formula, symmetry, method, result
Lu4FeMg3, P4/mmm, DFT (PBEsol), min. optical phonon freq. at Γ (imag. as negative) 42.00 1/cm
TiAgAl3, P3m1, MS-PBEl, density of electronic states g(E) within roughly 0.2 eV on either side of the Fermi level 0.590 states/eV per atom